DFT results

amorphous SiO₂ after drying, with exposed, strained Si and a free OH coverage of 1.4 per nm², reaction O-H* + Ru(tmm)(CO)3 → O-Ru(CO)3(tmm·H)* (Ru(tmm)(CO)3 = tricarbonyl(trimethylenemethane)ruthenium) at a full inhibitor layer of aniline (bound by aniline → C6H6N* + H*; 1.4 per nm²), less one molecule per cell,, 1.45 nm² supercell, gas pressure 10 Pa
functional: transition-state theory on r2SCAN+rVV10
remark: not checked against measurements; one patch of a glass that a learned potential made; the product can fall back, so it assumes a further step that takes 1 s; the slab has a lower form; with estimated vibrations
common logarithm of the net per-site reaction rate in s⁻¹ at 150 °C, competition from other reactions ignored: -6.3
common logarithm of the net per-site reaction rate in s⁻¹ at 250 °C, competition from other reactions ignored: -5.9
common logarithm of the net per-site reaction rate in s⁻¹ at 350 °C, competition from other reactions ignored: -7.1

NH₂/NH-terminated amorphous Si₃N₄ (4.3 NH₂/nm², 4.3 NH/nm²), reaction [C2H3O2]* + Hf(OtBu)4 → OtBu* + [C2H3O2]Hf(OtBu)3 (Hf(OtBu)4 = tetrakis(tert-butoxo)hafnium) at a full inhibitor layer of acetic acid (bound by AcOH + NH2* → C2H3O2* + NH3; 4.3 per nm²), 1.16 nm² supercell, gas pressure 10 Pa
functional: transition-state theory on HSE06-D3(BJ)//r2SCAN+rVV10
remark: not checked against measurements; a higher saddle may lie on the way; crowded by its periodic images; from a constrained structure, not a true saddle; its edge-sharing tetrahedra may be unusually reactive; one patch of a glass that a learned potential made; the slab has a lower form; with estimated vibrations
common logarithm of the net per-site reaction rate in s⁻¹ at 150 °C, competition from other reactions ignored: -32.1
common logarithm of the net per-site reaction rate in s⁻¹ at 250 °C, competition from other reactions ignored: -27.3
common logarithm of the net per-site reaction rate in s⁻¹ at 350 °C, competition from other reactions ignored: -24.1